Computed values

[PBE+D3(BJ)] hexagonal ZnIn2S4 (P6_3mc, No. 186), -2% uniaxial strain parallel to [1-100]: lattice constant a = 3.833 Å, lattice constant c = 24.47 Å, density = 4.454 g/cm³, mean distance to the nearest neighbour = 2.438 Å, shortest distance from S to its first shell of neighbours = 2.291 Å, longest distance from S to its first shell of neighbours = 2.718 Å; vs lab value: unstrained ZnIn2S4 (layered hexagonal): density 4.38 g/cm³; unstrained ZnIn2S4 (polytype IIb, P63mc): a = 3.85, c = 24.68 Å (300 K)
[r2SCAN] MnSe2O6 (P2_1/c, No. 14), +1.5% uniaxial strain parallel to [001]: largest spin moment on one atom = 2.820 μB, energy relative to the unstrained cell = 0.392 meV/atom, uniaxial stress, positive in tension = 0.777 GPa
[MACE-MPA-0 (machine-learned potential)] Bi5Sb3 (R3m, No. 160), at p = 3 GPa: volume = 32.2 Å³/atom
[optB88-vdW] Cd3ZnS4 (Cm, No. 8), -1.2% uniaxial strain parallel to [100]: hole mass (harmonic mean over directions) = 0.369 m_e, energy relative to the unstrained cell = 0.515 meV/atom, uniaxial stress, positive in tension = -0.604 GPa